Computed values

Q: What does HSE06 give for the F-decorated O vacancy close to the interface of Al2O3 on Ge(001) (0.4 Å into the amorphous Al2O3 from interface 1, the upper (001) face of Ge against Al2O3) (remark: one site in one model; this method missed its lab check)?
A: The one third of the trace of the 73Ge hyperfine tensor A, atom with the most spin, charge state -2 is -177.1 MHz.

Q: What does HSE06 give for V_Ge near the interface of a pseudomorphic Ge film on Si(001) (8.0 Å into the Ge from interface 1, at a site bonded to 4 Ge) (remark: one site in one model; this method missed its lab check)?
A: The one third of the trace of the 73Ge hyperfine tensor A, atom with the most spin, charge state -1 is -217.5 MHz.